According to r²SCAN+rVV10, AgTa₄S₈ (#6) has a states at the Fermi level per eV per atom of its element (Ag 4d) of 0.050, a states at the Fermi level per eV per atom of its element (Ta 5d) of 0.88 and a states at the Fermi level per eV per atom of its element (S 3p) of 0.13.
At the r2SCAN level, V₄Cr₂Ga₃N₃ (#15) shows a states at the Fermi level per eV per atom of its element (V 3d) of 1.25, a states at the Fermi level per eV per atom of its element (Cr 3d) of 0.59, a states at the Fermi level per eV per atom of its element (Ga 4s) of 0.030, a states at the Fermi level per eV per atom of its element (Ga 4p) of 0.13 and a states at the Fermi level per eV per atom of its element (N 2p) of 0.089.
According to r2SCAN, LiYbCu2P2 (P-3m1) has a states at the Fermi level per eV per atom of its element (Yb 5d) of 0.18, a states at the Fermi level per eV per atom of its element (Yb 4f) of 2.85, a states at the Fermi level per eV per atom of its element (Cu 3d) of 0.14 and a states at the Fermi level per eV per atom of its element (P 3p) of 0.34.
According to r2SCAN, Ba5In6 (P-6m2) has a states at the Fermi level per eV per atom of its element (Ba 5d) of 0.52, a states at the Fermi level per eV per atom of its element (In 5s) of 0.031 and a states at the Fermi level per eV per atom of its element (In 5p) of 0.52.
At the r²SCAN+U level, CaYMn2O6 (Pmc21) shows a states at the Fermi level per eV per atom of its element (Ca 3d) of 0.008, a states at the Fermi level per eV per atom of its element (Y 4d) of 0.014, a states at the Fermi level per eV per atom of its element (Mn 3d) of 0.39 and a states at the Fermi level per eV per atom of its element (O 2p) of 0.093.
According to r2SCAN, HfAuZn2 (F-43m) has a states at the Fermi level per eV per atom of its element (Hf 5d) of 0.59, a states at the Fermi level per eV per atom of its element (Au 5d) of 0.092 and a states at the Fermi level per eV per atom of its element (Zn 3d) of 0.008.
At the r2SCAN level, CeYbS₃ (#63) shows a states at the Fermi level per eV per atom of its element (Ce 5d) of 0.068, a states at the Fermi level per eV per atom of its element (Ce 4f) of 4.28, a states at the Fermi level per eV per atom of its element (Yb 5d) of 0.049, a states at the Fermi level per eV per atom of its element (Yb 4f) of 3.20 and a states at the Fermi level per eV per atom of its element (S 3p) of 0.10.
At the r²SCAN+U level, SrBiMn2O6 (I4mm) shows a states at the Fermi level per eV per atom of its element (Sr 4d) of 0.001, a states at the Fermi level per eV per atom of its element (Bi 6s) of 0.001, a states at the Fermi level per eV per atom of its element (Bi 6p) of 0.004, a states at the Fermi level per eV per atom of its element (Mn 3d) of 0.27 and a states at the Fermi level per eV per atom of its element (O 2p) of 0.058.